{"compound": "Hf5S8Se2", "space_group": "P-3m1", "system": "As substituting for Se, 1 in 6", "method": "PBE+D3(BJ)", "calculated HOMO-LUMO gap [eV]": 0.000}
{"compound": "In3Ga2AlN6", "space_group": "P3m1", "system": "neutral In-on-Ga antisite (site 2 of 2), 36-atom cell", "method": "HSE06@PBE", "calculated largest energy gap near the Fermi level [eV]": 1.518, "calculated HOMO-LUMO gap [eV]": 1.518}
{"compound": "orthorhombic zirconium diarsenide", "space_group": "Pnma", "system": "neutral zirconium vacancy defect (Vac_{Zr}), 24-atom cell, Zr-rich", "method": "r²SCAN+rVV10", "remark": "doubtful: it includes the strain energy of another functional's geometry", "E_form [eV]": 4.68}
{"compound": "MgZnO2", "space_group": "P3m1", "method": "GGA-PBE", "mean atomic volume [Å³ per atom]": 12.2}